Computed values

crystal & case & method & remark & result \\
\hline
a-In-Zn-O (cation ratio In:Zn = 1:5) & Zn atom (bonded to 4 O at 1.94 to 2.02 Å) (the lower in coupling of 2 such), melt-quench model no. 4, without defects & HSE06 on r2SCAN geometries & such values missed their lab check; a learned potential made the glass & zinc-67 quadrupolar coupling C_Q -13.5 MHz \\
O vacancy near the interface of orthorhombic HfO$_{2}$(100) on amorphous SiO$_{2}$ & o-HfO$_{2}$, d = 0.7 Å from interface 1, 2 Hf neighbours & TASK & one site in one model; shallow levels aren't counted; a lower state of another sort isn't counted & favored charge state at E$_{F}$ = E$_{V}$ of orthorhombic HfO$_{2}$ 2 e; lowest-formation-energy charge state at the CBM of orthorhombic HfO$_{2}$ 0.00 e \\
(001)-oriented BaTiO$_{3}$/BaSnO$_{3}$ perovskite superlattice & 3 and 1 cation planes in turn, stress-free, space group Amm2, pseudocubic axes a ≤ b, single domain at 0 K and fixed strain & r2SCAN+rVV10 with PBEsol's Born charges and ε∞ & this method missed its lab check; the cell is polar, so this may be a frozen ferroelectric's response & secant permittivity along the layer normal between ±1 MV/cm 48.2; induced polarization perpendicular to the layers at E = 1 MV/cm 4.18 μC/cm²; energy storage density at 1 MV/cm perpendicular to the layers 2.07 J/cm³ \\
reaction Ru(CH2CHCHCH2)(PhEt)* → Ru(CH2CHCHCH2)* + PhEt* on Ru(10-15) precovered with 1.2 PhEt per nm² & 1.69 nm² cell, PhEt: ethylbenzene & rev-vdW-DF2 & this method missed its lab check on clean surfaces' barriers; an adsorbate's ring lies on the surface, and has nearly left its metal; the barrier may be too high, as the path starts above the reactants' lowest state; the saddle has no imaginary mode on a rigid slab & activation energy (E$_{a}$) relative to the adsorbed reactant state 0.96 eV \\
SiO$_{2}$ on Si$_{0.75}$Ge$_{0.25}$(001) pseudomorphic to Si & Si dangling bond (backed by two Si and one Ge, a centre of the Pb family) with added OH near the interface, in the Si$_{0.75}$Ge$_{0.25}$, 0.9 Å away from interface 1 & r2SCAN & one site in one model; the site was built around H, so may be tight; a lower structure may be missing; includes a wider rearrangement of the stack; not checked against measurements & reaction energy for passivation exchanging atoms with gas-phase O$_{2}$ and H$_{2}$, Fermi level at mid-gap of Si$_{0.75}$Ge$_{0.25}$, exothermic negative -4.55 eV; energy of passivation by H$_{2}$O with release of 1/2 H$_{2}$ (exothermic if negative), Fermi level at mid-gap of Si$_{0.75}$Ge$_{0.25}$ -2.07 eV \\
gaseous W(CO)5(PMe3)⁻ & doublet, anion of: pentacarbonyl(trimethylphosphine)tungsten & ωB97X-D3(BJ) & more diffuse functions might bind the anion more & zero-point energy 4.167 eV \\
hydroxylated wurtzite ZnO(0001), with 5.6 bridging OH per nm² & ordered monolayer of the silanetriol C12H28O3Si (O-H* + R-Si(OH)3 → O-Si(OH)2R* + H2O, R = dodecyl), 3.7 molecules per nm², 2 per cell & rev-vdW-DF2 & the polar slab has an unscreened field; the silanes aren't cross-linked; protons moved, so the layer isn't quite the equation's product; includes a rearrangement of the surface & gauche defect count of the molecular tails 0 per cell; average number of bonds to the surface 2.5 per molecule; average adsorbate–substrate bond length d(Si–O) 1.63 Å; average adsorbate–substrate bond length d(O–Zn) 2.04 Å \\
CH$_{3}$CH(CH$_{2}$)CH$_{3}$ transfer from adsorbed Al(CH$_{3}$CH(CH$_{2}$)CH$_{3}$)2F to the Al-terminated NiAl(100) surface to leave adsorbed Al(CH$_{3}$CH(CH$_{2}$)CH$_{3}$)F & - & harmonic transition-state theory on r2SCAN+rVV10//rev-vdW-DF2 & the same calculation in rev-vdW-DF2 missed its lab check on barriers; the barrier may be far too high, as the top wasn't joined to the reactant; no saddle, as the path falls straight to the products & decadic logarithm of the forward rate coefficient in s⁻¹ at 200 °C 9.5; decadic logarithm of the forward rate coefficient in s⁻¹ at 300 °C 10.0; decadic logarithm of the forward rate coefficient in s⁻¹ at 400 °C 10.3; log10 of the reverse reaction rate per site in s⁻¹ at unit coverages and 300 °C 6.1; log₁₀ of the surface reaction probability per collision from the gas phase at 300 °C 0.0 \\